Relaxed structures from a DFT study of these cases:
- Zn in place of one Ti atom in the top plane of the Si/Ti-terminated C54-TiSi2(131) surface; axes a < b < c
- Zn in place of one Ti atom 0.6 Å below the Si/Ti-terminated C54-TiSi2(131) surface; axes a < b < c
- Zn in place of one Ti atom 2.8 Å below the Si/Ti-terminated C54-TiSi2(131) surface; axes a < b < c
- Zn in place of one Ti atom 4.6 Å below the Si/Ti-terminated C54-TiSi2(131) surface; axes a < b < c

They can include metastable forms, forms that only their symmetry keeps from distorting, and reference structures, such as a clean host or a free molecule. Many lattices were held, and may come from another functional. Learned potentials proposed many of the starting structures, and made any amorphous part.

A slab (40 Si, 19 Ti and 1 Zn atoms), relaxed in rev-vdW-DF2 with the first 18 atoms held:
60
Lattice="8.3057 0 0 -4.139 8.8658 0 0 0 23.3" pbc="T T F"
Si -1.577 3.965 5.5
Si 1.216 3.954 5.54
Ti 3.972 3.96 5.52
Ti -2.25 8.393 5.52
Si 0.507 8.398 5.5
Si 3.299 8.387 5.54
Si 0.493 1.588 6.075
Si 3.285 1.577 6.115
Ti 6.042 1.582 6.095
Ti -0.18 6.015 6.095
Si 2.576 6.021 6.075
Si 5.368 6.01 6.115
Ti -0.194 3.316 7.821
Si 2.562 3.321 7.801
Si 5.355 3.31 7.841
Si -0.868 7.743 7.841
Ti 1.889 7.749 7.821
Si 4.646 7.754 7.801
Si 4.608 0.959 8.319
Si -1.608 5.387 8.324
Ti 1.862 0.942 8.362
Si 7.421 0.933 8.379
Si 1.2 5.361 8.386
Ti 3.953 5.371 8.379
Si 1.183 2.666 10.132
Ti 3.952 2.68 10.109
Si 6.71 2.666 10.09
Ti -2.275 7.1 10.1
Si 0.482 7.091 10.089
Si 3.259 7.094 10.135
Si 0.464 0.307 10.641
Si 3.248 0.303 10.665
Ti 6.002 0.296 10.669
Ti -0.21 4.722 10.7
Si 2.548 4.737 10.689
Si 5.343 4.727 10.698
Si 2.55 2.036 12.385
Si 4.638 6.453 12.407
Ti -0.2 2.006 12.45
Si 5.365 2 12.473
Si -0.873 6.42 12.472
Ti 1.856 6.446 12.451
Si 0.36 8.541 12.802
Si 3.327 8.495 12.904
Si -1.626 4.062 12.963
Ti 3.938 4.089 12.995
Ti -2.293 8.52 12.95
Si 1.223 4.045 13.095
Si 6.607 1.465 14.645
Ti 3.95 1.376 14.684
Ti -2.274 5.823 14.669
Si 0.288 5.841 14.673
Si 1.208 1.383 14.753
Si 3.372 5.829 14.796
Zn 1.753 7.928 14.932
Ti -0.238 3.433 15.275
Si 2.532 3.514 15.308
Si 5.274 3.504 15.321
Si -3.513 7.935 15.338
Si -1.032 7.959 15.36

A slab (40 Si, 19 Ti and 1 Zn atoms), relaxed in rev-vdW-DF2 with the first 18 atoms held:
60
Lattice="8.3057 0 0 -4.139 8.8658 0 0 0 23.3" pbc="T T F"
Si -1.577 3.965 5.5
Si 1.216 3.954 5.54
Ti 3.972 3.96 5.52
Ti -2.25 8.393 5.52
Si 0.507 8.398 5.5
Si 3.299 8.387 5.54
Si 0.493 1.588 6.075
Si 3.285 1.577 6.115
Ti 6.042 1.582 6.095
Ti -0.18 6.015 6.095
Si 2.576 6.021 6.075
Si 5.368 6.01 6.115
Ti -0.194 3.316 7.821
Si 2.562 3.321 7.801
Si 5.355 3.31 7.841
Si -0.868 7.743 7.841
Ti 1.889 7.749 7.821
Si 4.646 7.754 7.801
Si 4.605 0.96 8.316
Si -1.61 5.389 8.324
Ti 1.863 0.94 8.368
Si 7.422 0.93 8.376
Si 1.199 5.364 8.378
Ti 3.948 5.373 8.364
Si 1.189 2.659 10.136
Ti 3.96 2.672 10.11
Si 6.712 2.659 10.088
Ti -2.283 7.109 10.095
Si 0.476 7.097 10.076
Si 3.269 7.097 10.123
Si 0.467 0.308 10.675
Si 3.245 0.301 10.679
Ti 6.003 0.285 10.67
Ti -0.213 4.722 10.706
Si 2.554 4.734 10.655
Si 5.361 4.724 10.71
Si 4.566 6.505 12.274
Ti -0.206 2.032 12.429
Si 2.57 2.04 12.393
Si 5.366 2.008 12.427
Si -0.854 6.5 12.359
Ti 1.854 6.468 12.416
Si 1.234 4.049 13.031
Si -1.648 4.084 12.951
Ti 3.949 4.101 12.98
Si 0.452 8.533 12.974
Ti -2.302 8.537 13.064
Si 3.323 8.481 13.08
Si 6.613 1.457 14.611
Si 0.432 5.868 14.636
Zn -2.41 6.073 14.639
Si 1.252 1.54 14.716
Ti 3.978 1.484 14.653
Si 3.117 5.819 14.707
Si 5.437 3.629 15.201
Ti 1.826 7.89 15.233
Ti -0.268 3.514 15.253
Si -0.813 8.018 15.326
Si 2.596 3.507 15.405
Si 4.412 8.175 15.37

A slab (40 Si, 19 Ti and 1 Zn atoms), relaxed in rev-vdW-DF2 with the first 18 atoms held:
60
Lattice="8.3057 0 0 -4.139 8.8658 0 0 0 23.3" pbc="T T F"
Si -1.577 3.965 5.5
Si 1.216 3.954 5.54
Ti 3.972 3.96 5.52
Ti -2.25 8.393 5.52
Si 0.507 8.398 5.5
Si 3.299 8.387 5.54
Si 0.493 1.588 6.075
Si 3.285 1.577 6.115
Ti 6.042 1.582 6.095
Ti -0.18 6.015 6.095
Si 2.576 6.021 6.075
Si 5.368 6.01 6.115
Ti -0.194 3.316 7.821
Si 2.562 3.321 7.801
Si 5.355 3.31 7.841
Si -0.868 7.743 7.841
Ti 1.889 7.749 7.821
Si 4.646 7.754 7.801
Si 4.605 0.958 8.318
Si -1.608 5.384 8.323
Ti 1.862 0.937 8.352
Si 7.418 0.935 8.376
Si 1.212 5.358 8.389
Ti 3.95 5.377 8.395
Si 0.432 7.128 9.998
Si 1.196 2.644 10.14
Ti 3.968 2.653 10.131
Si 6.727 2.67 10.098
Ti -2.28 7.104 10.101
Si 3.307 7.147 10.071
Si 2.546 4.7 10.581
Si 0.471 0.303 10.684
Si 3.267 0.28 10.711
Ti 6.003 0.302 10.684
Ti -0.181 4.725 10.701
Si 5.353 4.721 10.684
Ti -0.219 2.045 12.425
Si 2.516 2.042 12.378
Zn 1.898 6.441 12.374
Si 4.724 6.437 12.409
Si 5.334 2.018 12.463
Si -0.938 6.42 12.453
Si 0.436 8.519 12.928
Si -1.632 4.083 12.984
Ti 3.904 4.105 12.967
Ti -2.279 8.5 13.006
Si 3.366 8.524 13.139
Si 1.22 4.033 13.173
Si 1.198 1.415 14.717
Ti 3.934 1.402 14.656
Si 6.564 1.453 14.657
Ti -2.241 5.815 14.706
Si 3.427 5.752 14.911
Si 0.375 5.819 15.121
Ti -0.287 3.448 15.239
Si -0.824 7.884 15.225
Ti 1.88 7.858 15.184
Si 2.507 3.51 15.308
Si 5.18 3.553 15.309
Si 4.577 7.87 15.279

A slab (40 Si, 19 Ti and 1 Zn atoms), relaxed in rev-vdW-DF2 with the first 18 atoms held:
60
Lattice="8.3057 0 0 -4.139 8.8658 0 0 0 23.3" pbc="T T F"
Si -1.577 3.965 5.5
Si 1.216 3.954 5.54
Ti 3.972 3.96 5.52
Ti -2.25 8.393 5.52
Si 0.507 8.398 5.5
Si 3.299 8.387 5.54
Si 0.493 1.588 6.075
Si 3.285 1.577 6.115
Ti 6.042 1.582 6.095
Ti -0.18 6.015 6.095
Si 2.576 6.021 6.075
Si 5.368 6.01 6.115
Ti -0.194 3.316 7.821
Si 2.562 3.321 7.801
Si 5.355 3.31 7.841
Si -0.868 7.743 7.841
Ti 1.889 7.749 7.821
Si 4.646 7.754 7.801
Si 4.556 0.976 8.217
Si 7.47 0.934 8.267
Si -1.614 5.393 8.327
Ti 1.861 0.941 8.383
Si 1.21 5.361 8.392
Ti 3.953 5.371 8.376
Si 6.697 2.74 10.024
Si 0.469 7.101 10.047
Si 1.182 2.685 10.126
Ti 3.983 2.682 10.092
Ti -2.254 7.151 10.106
Si 3.315 7.08 10.176
Si 0.56 0.345 10.717
Si 3.197 0.343 10.703
Zn 6.029 0.318 10.712
Ti -0.192 4.741 10.704
Si 2.551 4.749 10.662
Si 5.362 4.759 10.712
Si 2.57 2.076 12.409
Si 4.649 6.525 12.385
Ti -0.199 2.056 12.481
Si 5.373 2.075 12.507
Si -0.86 6.461 12.453
Ti 1.927 6.48 12.46
Si -1.633 4.129 12.944
Ti 3.935 4.149 12.948
Ti -2.245 8.565 13.011
Si 1.213 4.103 13.058
Si 0.441 8.458 13.069
Si 3.409 8.49 13.249
Ti 3.958 1.425 14.615
Si 6.584 1.455 14.65
Ti -2.23 5.862 14.697
Si 0.404 5.897 14.708
Si 1.251 1.431 14.787
Si 3.366 5.863 14.763
Ti -0.26 3.471 15.21
Si 2.554 3.533 15.252
Si 5.244 3.551 15.259
Ti 1.861 7.896 15.279
Si -0.905 7.987 15.318
Si -3.664 7.944 15.365
